Task: estimate the HSE06 result for V_{Zr}–V_{O} in monoclinic zirconium(IV) oxide in P2_1/c (charge -1, spin 1/2, on the O site with 3 Zr at a mean 2.09 Å, about C1 symmetry, nucleus: Zr with 7 O at 2.05 to 2.27 Å, 4.63 Å from the atom with the most spin) (remark: this charge is never the stable one; the isotropic part is numerically unsure by about 3 MHz; the isotropic part lacks core polarization).
Answer: principal ⁹¹Zr hyperfine value (smallest in size) -1.43 MHz, principal ⁹¹Zr hyperfine value (middle in size) -1.43 MHz and principal ⁹¹Zr hyperfine value (largest in size) -3.88 MHz